Simulation summary

inward diffusion of H at the Rh(111) surface, the most weakly bound atom of an adsorbed layer of 10.6 H atoms/nm² (6 per cell), with the others left on the surface, from its most stable site on the surface to that up to 2.15 Å deep | BEEF-vdW on rescaled rev-vdW-DF2 geometries (remark: not checked against measurements) | overall barrier (without zero-point energy): 0.75 eV
diamond cubic Si (Fd-3m), interstitial N next to interstitial O, charge 0, spin 1/2, about Cs symmetry, nucleus: Si with 1 N at 1.75 Å and 3 Si at 2.32 to 2.42 Å, 2.72 Å from the atom with the most spin | DD-PBE0 on HSE06 geometries (remark: this charge is never the stable one) | net spin on the atom (in its Voronoi cell): 0.028 electrons
reaction Al(CH3)3* → Al(CH3)2* + CH3* on Al-terminated RuAl(100) precovered with 6.5 CH3 per nm², surface cell area 1.07 nm² | harmonic transition-state theory on rev-vdW-DF2 (remark: this method missed its lab check on clean surfaces' barriers; the layer rearranges into a higher form than its reference, and a lower one may exist; only an estimate, as no saddle converged; may be too fast, as any rise to the separated fragments isn't counted) | log10 of the forward rate constant in s⁻¹ (200 °C): -3.4 | log10 of the forward rate constant in s⁻¹ (300 °C): -1.0 | log10 of the forward rate constant in s⁻¹ (400 °C): 0.6 | log10 of the reaction probability per collision from the gas (300 °C, if the layer doesn't block it): -14.7
ruthenium film strained to the in-plane lattice constant of fcc Co(111) | RPBE (remark: the same calculation in r2SCAN+rVV10 missed its lab check on wetting) | energy per atom to add monolayer 1 from the unstrained bulk metal (negative if it wets): 0.57 eV | energy per atom to add monolayer 2 from the unstrained bulk metal: 0.48 eV | energy per atom to add monolayer 3 from the unstrained bulk metal: 0.51 eV | change in surface energy from the first monolayer, against the bulk metal: 1.67 J/m² | binding energy per atom of the first monolayer against free atoms (positive if bound): 5.41 eV | energy per atom to bury the first monolayer under the substrate's top layer: 0.11 eV